DFT results

GGA-PBEsol gives CaMg<sub>2</sub>Sb<sub>2</sub> (P-3m1, #164) (at 3 GPa) (remark: without LO-TO splitting) a highest Γ-point phonon frequency of 259 cm^-1.
CHGNet 0.3.0 (machine-learned potential) gives B2 LuAu (-1.5% biaxial strain in the (001) plane) (remark: without LO-TO splitting) a highest Γ-point phonon frequency of 59 cm^-1.